Simulation summary

MgSbF5 [P2_1/c] by HSE06 => calculated band gap 5.60 eV
GdTmCu2O4 [P-3m1] by HSE06 (remark: 4f levels left out) => calculated band gap 3.95 eV
MgCd2RuO6 [P21/c] by r²SCAN => calculated band gap 0.00 eV
NiSnTe [Pmn2_1] by HSE06 => calculated band gap 0.00 eV
RbPbTmBr6 [P312] by HSE06 (remark: 4f levels left out) => calculated band gap 4.92 eV
Na2ThGeS4 [P2/m] by r²SCAN => calculated band gap 1.88 eV
La3Ni2Cu3 [Cmcm] by r²SCAN => calculated band gap 0.00 eV
RbTlMo2O8 [P-3m1] by HSE06 => calculated band gap 4.72 eV
V2Se3 [P1] by HSE06 => calculated band gap 1.03 eV
NaCrV2O7 [C2] by HSE06 => calculated band gap 3.52 eV
MnGa2PuO8 [Cmmm] by r²SCAN => calculated band gap 0.46 eV
K3ScNp2Te6 [C2/m] by HSE06 => calculated band gap 1.60 eV
KMnCrCl6 [P-31c] by HSE06 => calculated band gap 3.36 eV
Ba2Hg3Pd7O14 [C2/m] by HSE06 => calculated band gap 0.00 eV
magnesium aluminate [R3m] by HSE06 => calculated band gap 6.37 eV
Cd2GeS4 [I-42m] by HSE06 => calculated band gap 3.11 eV
Ag2SbSeS2 [Cmc2_1] by HSE06 => calculated band gap 0.00 eV
Ag3CuS2 [I41/a] by HSE06 => calculated band gap 1.94 eV [experimental value: Ag3CuS2 (jalpaite, I41/amd): band gap 1.05 eV (298 K, direct)]
La5Ge3N [I4/mcm] by r²SCAN => calculated band gap 0.00 eV
Mg14GaSi [P-6m2] by r²SCAN => calculated band gap 0.00 eV
RbLa3F10 [Fm-3m] by HSE06 => calculated band gap 8.72 eV
C6H4BrHgNO2 [C2/c] by r²SCAN+rVV10 => calculated band gap 2.98 eV
CsCu3Zn2V2O10Cl [C2] by r²SCAN+U => calculated band gap 1.86 eV
Ni7InAs2 [I4/mmm] by r²SCAN => calculated band gap 0.00 eV